We ran PBEsol on W4GaB4 (Immm) and found that its net magnetic moment μ is 0.00 μB/atom.
When orthorhombic KNaBaCu$_{4}$O$_{8}$ (Pmmn, No. 59) is calculated with r²SCAN+U, the net magnetic moment μ is 0.00 μB/atom.
We ran RPBE on the (111) surface of TaZnGaAl (Pmmm) and found that its O adsorption energy (RPBE) is -0.98 eV, its RPBE-calculated adsorption energy E$_{ads}$ for H$_{2}$O is -0.25 eV and its DFT-RPBE adsorption energy of atomic oxygen minus that of H$_{2}$O is -0.73 eV.
We ran r²SCAN+rVV10 on Sr2ZnIrO6 (I4/m) and found that its atomic volume is 12.2 Å3/atom.
When trigonal MnZr$_{3}$Se$_{7}$ (P$\bar{3}$, No. 147) is calculated with r²SCAN+rVV10, the atomic volume is 24.4 Å3/atom.
We ran r²SCAN+D4 on monoclinic Ta$_{2}$MoTe$_{6}$ (C2/m, No. 12) and found that its calculated energy gap is 0.00 eV.
We ran r²SCAN+rVV10 on CaY2Se4 (I-42d) and found that its density ρ is 5.34 g/cc, its energy above the convex hull of competing phases is 34 meV atom⁻¹ and its cohesive energy per atom is 5.30 eV atom⁻¹. Experiment gives CaY2Se4 (Yb3Se4 type) a density of 4.47 g/cm³ (X-ray).
We ran r2SCAN on Si3AsH6 (P-3) and found that its shear modulus of elasticity is 1 GPa and its modulus of elasticity is 4 GPa.
We ran r2SCAN on orthorhombic ZrTaBC (Cmcm, No. 63) and found that its formation energy per atom is -0.88 eV atom⁻¹.
We ran r2SCAN on monoclinic Sr$_{3}$SnSeS$_{3}$ (Cm, No. 8) and found that its K$_{0}$ is 43 GPa.
We ran r2SCAN on a neutral oxygen vacancy in orthorhombic Bi$_{3}$PtGe$_{2}$O$_{11}$ (Pnnn, No. 48) and found that its change in net spin moment caused by a single vacancy is 0.00 μ_B.
When Li2CdSiSe4 (Pmn21) is calculated with r²SCAN+rVV10, the density ρ is 4.12 g/cc, the energy above the convex hull of competing phases is -18 meV atom⁻¹ and the cohesive energy per atom is 3.48 eV atom⁻¹.
When MgZr2O5 (C2/c) is calculated with HSE06, the calculated smallest direct band-gap energy E$_{g}$,dir is 6.06 eV and the calculated band gap with SOC is 5.89 eV.
We ran r2SCAN on a (0001) slab of hexagonal Mo$_{4}$GaC$_{3}$ (P6$_{3}$/mmc, No. 194) and found that its surface energy per unit area is 1.85 J m-2.
When cubic Ru$_{3}$Ir (Pm$\bar{3}$m, No. 221) is calculated with r2SCAN, the density ρ is 15.02 g/cc, the energy above the convex hull of competing phases is 83 meV atom⁻¹, the cohesive energy per atom is 6.48 eV atom⁻¹ and the total density of states (TDOS) at E$_{F}$ is 0.83 per eV per atom.
When HfZr3O6 (Cmm2) is calculated with r2SCAN, the energy above the convex hull of competing phases is 57 meV atom⁻¹ and the total density of states (TDOS) at E$_{F}$ is 0.13 per eV per atom.